AgCuGa2Se4 (I-42m, #121); vdW-DF-cx; ΔHf: -0.36 eV/atom
Cd3Se2Te (Imm2, #44); HSE06 hybrid DFT (remark: without LO-TO splitting); highest phonon wavenumber at q = 0 (without LO–TO splitting): 182 1/cm
Ca2RuRhGe2 (P-4m2); DFT (PBEsol); average DOS within approximately ±0.2 eV of the Fermi level: 0.510 states/eV per atom; Hill-averaged shear modulus GH: 46.29 GPa; VRH Young's modulus: 115.4 GPa; C11: 168.6 GPa; C12: 53.92 GPa; C13: 44.16 GPa
MgBeGe2P4 (I-4, #82), cell parameters taken from MgBeSn2P4; r2SCAN meta-GGA; low-frequency dielectric constant: 12.3
HfTiCSb (P-6m2, #187); PET-OMat-S (machine-learned potential); ΔHf: -0.73 eV/atom
Ag3Co (I4/mmm, #139); HSE06 hybrid DFT (remark: not the ground state; doubtful: differences from other cells or methods may come from unequal k-meshes, smearings or other settings); lowest zone-centre optic mode frequency (negative when imaginary): 101.5 1/cm
BaSiS3 (C2/m, #12); MS-PBEl; ΔHf: -1.39 eV/atom
VIr2Zn (P4/mmm); r²SCAN+D3(BJ); calculated Eg: 0.00 eV
Ba2IrZnO6 (Fm-3m, #225), -2% equibiaxial strain in (001); DFT (PBEsol) (remark: not the ground state); spin polarization near the Fermi level: 28.14 %; maximum local spin moment: 1.064 Bohr magnetons; strain-induced change in total energy: 6.436 meV per atom; average in-plane stress (σxx + σyy)/2 (tensile > 0): -4.217 GPa
Y2SSe2 (Immm), +3% biaxial strain in the (100) plane; HSE06 hybrid DFT; calculated min. direct gap: 2.417 eV
PbNbNO2 (I4cm, #108); HISS; mh* (harmonic average over directions): 0.406 m_0; highest Gamma-point phonon wavenumber of the calculated cell: 972.5 1/cm
MoNi3 (I4/mmm, #139), cell parameters taken from MoPt3; MACE-MPA-0 (machine-learned potential); lowest zone-centre optic mode frequency (negative when imaginary): -74.97 1/cm